1. PdCo [Pmmn], (100)-oriented surface, 6.6 Å film: DFT-PBEsol net magnetization 1.14 Bohr magnetons per atom
2. FeCeSi [P4/nmm]: DFT-PBE net magnetization 0.09 Bohr magnetons per atom
3. NiHfO3 [R-3]: PBEsol+U net magnetization 0.40 Bohr magnetons per atom
4. NbCrSe4 [Pmn21], 2D sheet, 1 layer: DFT-PBE net magnetization 0.43 Bohr magnetons per atom
5. GdScO3 (gadolinium scandate) [Pnma], (100)-oriented surface, 11.5 Å film: DFT-r2SCAN net magnetization 1.40 Bohr magnetons per atom
6. orthorhombic cobalt ditelluride [Pnnm], (010)-oriented surface, 15.7 Å film: DFT-PBEsol (remark: doubtful) net magnetization 0.00 Bohr magnetons per atom
7. CoMnS2 [R-3m], (11-20)-oriented surface, 5.3 Å film: DFT (LDA) net magnetization 1.05 Bohr magnetons per atom
8. FePd (iron palladium) [R-3m], (11-20)-oriented surface, 6.7 Å film: DFT-PBEsol net magnetization 1.66 Bohr magnetons per atom
9. monoclinic Cr3Te4, (001)-oriented surface, 18.4 Å film: DFT-PBE net magnetization 1.43 Bohr magnetons per atom
10. bcc iron [Im-3m]: revPBE net magnetization 2.12 Bohr magnetons per atom [lab value: saturation moment per atom 2.2 μB (bcc, 0 K)]
11. CuCo [C2/m]: DFT-PBE net magnetization 0.81 Bohr magnetons per atom
12. HgMnSeTe [P3m1]: DFT (LDA) (remark: not the ground state) net magnetization 1.23 Bohr magnetons per atom
13. L12 Fe3Ni [Pm-3m]: DFT-PBEsol (remark: doubtful) net magnetization 1.50 Bohr magnetons per atom
14. ordered CrBr0.5Cl2.5, 2D sheet: HSEsol net magnetization 0.75 Bohr magnetons per atom
15. NdOI [P4/nmm]: PBE+D3 net magnetization 1.02 Bohr magnetons per atom
16. CoMnSi [Pnma]: revPBE net magnetization 0.98 Bohr magnetons per atom
17. fcc nickel, (001)-oriented surface, 10.5 Å film: DFT (LDA) net magnetization 0.65 Bohr magnetons per atom
18. CoRh [R-3m], (11-20)-oriented surface, 6.5 Å film: DFT-PBE net magnetization 1.30 Bohr magnetons per atom
19. SnMn3 [P63/mmc], (0001)-oriented surface, 8.5 Å film: DFT-r2SCAN net magnetization 2.42 Bohr magnetons per atom
20. CoFe3 [Pmma], (100)-oriented surface, 7.9 Å film: DFT-PBEsol net magnetization 2.37 Bohr magnetons per atom
21. FeCo [R-3m], (11-20)-oriented surface, 3.7 Å film: DFT-PBEsol net magnetization 2.26 Bohr magnetons per atom
22. Ni2FeMn [I-4m2], (100)-oriented surface, 3.6 Å film: DFT-PBE net magnetization 2.14 Bohr magnetons per atom
23. CoSi, (110) film, about 10 Å thick: WC net magnetization 0.20 Bohr magnetons per atom
24. VAlSe2Te2 [Pm], 2D sheet, 1 layer: DFT (LDA) net magnetization 0.10 Bohr magnetons per atom